RPBE//rev-vdW-DF2 predicts that the reaction cymene* → cyclo[C(CH(CH3)2)CHCHC(CH2)CHCH]* + H* on Ru(0001) (cymene: p-cymene) has an activation barrier relative to the adsorbed reactant of 0.25 eV and a TS energy vs. gas-phase reactant of 0.13 eV.

r2SCAN+rVV10//rev-vdW-DF2 predicts that *Al(CH3)I2 → *Al(CH3)I + *I over Mo(110) (remark: the same calculation in rev-vdW-DF2 missed its lab check; a bond is so stretched that an adsorbate may be little more than its pieces; a pose with a barely broken bond is lower; the path may not begin at the reactant's pose) has an activation barrier relative to the adsorbed reactant of 3.54 eV.

optB88-vdW//rev-vdW-DF2 predicts that the reaction SiCH3* → CH3* + Si* on Si-terminated C54-TiSi2(111) (remark: the same calculation in rev-vdW-DF2 missed its lab check; the surface itself rearranges) has an activation barrier relative to the adsorbed reactant of 1.32 eV.

RPBE//rev-vdW-DF2 predicts that *COOH → *COH + *O over Ir(111) has an activation barrier relative to the adsorbed reactant of 1.90 eV.

RPBE//rev-vdW-DF2 predicts that the elementary step Mo(PF3)2* → Mo(PF3)* + PF3* over the Si termination of hexagonal MoSi2(10-11) (remark: only an estimate, as no saddle converged) has an activation barrier relative to the adsorbed reactant of 1.36 eV.

r2SCAN+rVV10//rev-vdW-DF2 gives Pt(CH3)(a) → Pt(a) + CH3(a) on the Si-terminated PtSi(011) slab (bulk axes b < a < c) (remark: the same calculation in rev-vdW-DF2 missed its lab check; the barrier may be too low, as DFT didn't follow the whole path; an earlier saddle may be higher) an activation barrier relative to the adsorbed reactant of 0.33 eV.

r2SCAN+rVV10//rev-vdW-DF2 gives the reaction CNH2* → CNH* + H* on Rh(111) (remark: the same calculation in rev-vdW-DF2 missed its lab check; the slab's lower magnetic state isn't used) an activation barrier relative to the adsorbed reactant of 1.39 eV.

r2SCAN+rVV10//rev-vdW-DF2 predicts that the COOH* fragmentation step giving CO* + OH* on an Al3Sc(111) slab with an Al/Sc mixed termination (remark: the same calculation in rev-vdW-DF2 missed its lab check) has an activation barrier relative to the adsorbed reactant of 0.64 eV.

optB88-vdW//rev-vdW-DF2 gives CH2OH(a) → CHOH(a) + H(a) on the Si-terminated (10-12) face of NbSi2 (remark: the same calculation in rev-vdW-DF2 missed its lab check) an activation barrier relative to the adsorbed reactant of 1.20 eV.

optB88-vdW//rev-vdW-DF2 gives CH2OH(ads) → CHOH(ads) + H(ads) on NiSi(010) (Ni/Si termination, b < a < c) (remark: the same calculation in rev-vdW-DF2 missed its lab check) an activation barrier relative to the adsorbed reactant of 1.25 eV.

optB88-vdW//rev-vdW-DF2 gives the dissociation of adsorbed SiH3Cl into adsorbed SiH2Cl and adsorbed H on the Ru/Si-terminated (110) surface of CsCl-type RuSi (remark: the same calculation in rev-vdW-DF2 missed its lab check; it probably has a faster way to split) an activation barrier relative to the adsorbed reactant of 0.33 eV and a TS energy vs. gas-phase reactant of -1.16 eV.

optB88-vdW//rev-vdW-DF2 predicts that MoO(NH)Cl4* dissociation to MoO(NH)Cl3* and Cl* on the Mo/N termination of β-Mo2N(001) (remark: the same calculation in rev-vdW-DF2 missed its lab check) has an activation barrier relative to the adsorbed reactant of 0.02 eV.

RPBE//rev-vdW-DF2 predicts that decomposition of surface-bound SiH2OC(CH3)(CHC(CH3)(O)) to adsorbed acetylacetonate and adsorbed SiH2 on nickel (111) (acac: acetylacetonate) (remark: the saddle has no imaginary mode on a rigid slab) has an activation barrier relative to the adsorbed reactant of 0.63 eV.

RPBE//rev-vdW-DF2 predicts that the CH3NH* fragmentation step giving CH3* + NH* on a CoSi2(110) slab with an Co/Si mixed termination has an activation barrier relative to the adsorbed reactant of 2.16 eV.

r2SCAN+rVV10//rev-vdW-DF2 predicts that decomposition of adsorbed CH2C(CH2)NCCH2 to adsorbed CH2C(CH2)N and adsorbed CH2C on Al-terminated θ-CuAl2(001) (remark: the same calculation in rev-vdW-DF2 missed its lab check; the surface itself rearranges) has an activation barrier relative to the adsorbed reactant of 1.37 eV.

optB88-vdW//rev-vdW-DF2 predicts that the elementary step CH3CH* → CH2CH* + H* on the N-terminated (10-11) surface of ε-phase TaN (remark: the same calculation in rev-vdW-DF2 missed its lab check; the barrier may be too low, as DFT didn't follow the whole path) has an activation barrier relative to the adsorbed reactant of 0.56 eV.

rev-vdW-DF2 gives the reaction Co(tmeda)Cl* → CoCl* + tmeda* on Al/Co-terminated CoAl(110) (tmeda: tetramethylethylenediamine) (remark: this method missed its lab check; only an estimate, as no saddle converged) an activation barrier relative to the adsorbed reactant of 0.61 eV.

rev-vdW-DF2 predicts that CH3CHCH* → CH2CHCH* + H* on Hf/N-terminated HfN(100) (remark: this method missed its lab check; the program warned about an electronic state) has an activation barrier relative to the adsorbed reactant of 1.17 eV.

r2SCAN+rVV10//rev-vdW-DF2 gives Ti–ligand bond breaking in Ti(N(CH3)2)4* to form Ti(N(CH3)2)3* and N(CH3)2* on the Al-terminated Al3Ti(110) slab (remark: the same calculation in rev-vdW-DF2 missed its lab check; the barrier may be too low, as DFT didn't follow the whole path) an activation barrier relative to the adsorbed reactant of 0.55 eV and a TS energy vs. gas-phase reactant of -1.16 eV.

rev-vdW-DF2 gives the SiCl2SiCl3* fragmentation step giving SiCl3* + SiCl2* on a CoSi(100) slab with an Co/Si mixed termination (remark: this method missed its lab check; an adsorbate has partly split; the saddle has no imaginary mode on a rigid slab; the barrier may be far too high, as the path may not begin at the reactant's lowest pose) an activation barrier relative to the adsorbed reactant of 0.43 eV.